First-principles data

AlCuIr2 (space group P4/mmm); PET-OMat-S (machine-learned potential); bulk modulus K: 226 GPa
SSc2Te2 (space group Cm); MACE-MPA-0+D3(BJ) (machine-learned potential); bulk modulus K: 27 GPa
Fe2MgO9Sr3 (space group P3m1); PET-OMat-S (machine-learned potential); bulk modulus K: 106 GPa
Sc3Ir2Ag3 (space group P-62m); MACE-MPA-0 (machine-learned potential); bulk modulus K: 91 GPa